TaNbAsP (Pmm2) (2 + 2 superlattice) was studied in SevenNet-0 (machine-learned potential), where its formation energy equals -0.74 eV/atom.
CdHgZn2Se4 (P3m1) (2 + 2 superlattice) was studied in PET-OMat-S (machine-learned potential), where its formation energy equals -0.53 eV/atom.
Within PBE+rVV10L, Br1 Cl1 Pd1 (Cc) (1/1 SL) (remark: doubtful: it includes the strain energy of another functional's geometry) is found to have a formation energy of -0.49 eV/atom.
Within DFT (LDA), Al1 S4 V1 (P2/m) (remark: doubtful: it includes the strain energy of another functional's geometry) is found to have a formation energy of -0.92 eV/atom.
Ag1 Cl2 Na1 (P4/nmm) (2/2 SL) was studied in DFT-r2SCAN, where its formation energy equals -1.36 eV/atom.
Within SevenNet-l3i5 (machine-learned potential), NaLiAl2S4 (P3m1) (2 + 2 superlattice) is found to have a formation energy of -1.06 eV/atom.
Within optB88-vdW, Hf1 Mo1 N4 Zr2 (Cm) is found to have a formation energy of -1.56 eV/atom.
Cd1 Pb3 Se4 (R3̄m) was studied in PET-OMat-S (machine-learned potential), where its formation energy equals -0.54 eV/atom.
Within PET-OMAD-S (machine-learned potential), ScVSi2 (Pmn21) is found to have a formation energy of -0.66 eV/atom.
Ga1 In3 S2 Se1 Te1 (P3m1) (1/1 SL) was studied in r2SCAN+D3(BJ), where its formation energy equals -0.63 eV/atom.
H1 La1 O2 (P2₁/m) was studied in DFT-PBE, where its formation energy equals -2.55 eV/atom.
Within rev-vdW-DF2, SnGe3Te2Se2 (Pm) is found to have a formation energy of -0.17 eV/atom.
Within DFT-r2SCAN, Ir1 Mo2 Nb2 Pt1 W2 (P1) (4/4 SL) is found to have a formation energy of -0.19 eV/atom.
Within DFT (LDA), a two-dimensional structure of Br1 N1 Zr1 (remark: doubtful: it includes the strain energy of another functional's geometry) is found to have a formation energy of -2.04 eV/atom.
Ge1 Te1 Th1 (I4/mmm) was studied in rev-vdW-DF2 (remark: doubtful: it includes the strain energy of another functional's geometry), where its formation energy equals -1.05 eV/atom.
Ba2 O6 Sn1 Ta1 (P4/mmm) (2/2 SL) was studied in DFT-PBEsol, where its formation energy equals -2.65 eV/atom.
Within PET-MAD-S 1.6 (machine-learned potential), Ba2F2BrCl (P4mm) (1 + 1 superlattice) is found to have a formation energy of -3.59 eV/atom.
C1 N2 Nb1 Ta2 (Amm2) was studied in DFT (LDA) (remark: doubtful: it includes the strain energy of another functional's geometry), where its formation energy equals -1.18 eV/atom.
Cd1 Mg1 S2 Se2 Zn2 (Cmm2) (1/1 SL) was studied in PET-MAD-S 1.6 (machine-learned potential), where its formation energy equals -1.04 eV/atom.
Co1 Hf1 P1 Zr1 (P1̄) (2/2 SL) was studied in DFT-PBE, where its formation energy equals -0.95 eV/atom.
Within PET-MAD-S 1.6+D3(BJ) (machine-learned potential), I4 S2 Sb4 Se1 Te1 (Pm) (1/1 SL) is found to have a formation energy of -0.48 eV/atom.
Within PW91, Mg1 O2 Zn1 (P4/mmm) is found to have a formation energy of -2.13 eV/atom.
Within DFT-PBEsol, FeCoSb2PS (Pm) (2 + 2 superlattice) is found to have a formation energy of -0.37 eV/atom.
As1 Ga2 In2 P2 Sb1 (P3m1) (2/2 SL) was studied in DFT-PBE, where its formation energy equals -0.22 eV/atom.
V3Ni (Pm-3n) was studied in DFT-PBE (remark: doubtful: it includes the strain energy of another functional's geometry), where its formation energy equals -0.15 eV/atom.
Cd2 Mg1 Te4 Zn1 (P222₁) (2/2 SL) was studied in DFT-PBE (remark: doubtful: it includes the strain energy of another functional's geometry), where its formation energy equals -0.54 eV/atom.
Within PET-OMat-S (machine-learned potential), Cl6 Cs2 Pb1 Sn1 (P4/mmm) (1/1 SL) is found to have a formation energy of -1.66 eV/atom.
Within DFT-r2SCAN, Ta2MoWCN (P2/m) (2 + 2 superlattice) is found to have a formation energy of -0.48 eV/atom.
Al1 C1 Ti1 W1 (P6₃mc) was studied in PET-OMAD-S (machine-learned potential), where its formation energy equals -0.51 eV/atom.
PdNiSe4 (P2/m) was studied in PET-OMat-S (machine-learned potential), where its formation energy equals -0.28 eV/atom.
Al2 As1 P1 S4 Se4 (P2) (1/1 SL) was studied in DFT (LDA) (remark: doubtful: it includes the strain energy of another functional's geometry), where its formation energy equals -0.45 eV/atom.
Within DFT-PBE, NbMoCr2Al2C2 (P3m1) (1 + 1 superlattice) (remark: doubtful: it includes the strain energy of another functional's geometry) is found to have a formation energy of -0.21 eV/atom.